{"formula": "glassy InGaZnO4", "case": "O atom (of a hydroxyl; neighbours Ga at 1.97 Å (which has 5 O), Ga at 2.09 Å (5 O), Zn at 2.35 Å (5 O); H at 0.971 Å; 0.97 Å from the defect) at interstitial H (charge -1; as a hydroxyl; nearest metals Ga at 2.5 Å, Ga at 2.5 Å, Ga at 2.8 Å, Ga at 2.9 Å and In at 3.0 Å)", "xc": "LAK on r2SCAN geometries", "remark": "such values missed their lab check; a learned potential made the glass; metals trap two of the electrons, and in HSE06 such forms are almost never as stable as charge +1; includes a lasting rearrangement of the glass", "¹⁷O NMR quadrupolar coupling parameter C_Q [MHz]": -6.87, "quadrupole asymmetry parameter η": 0.21}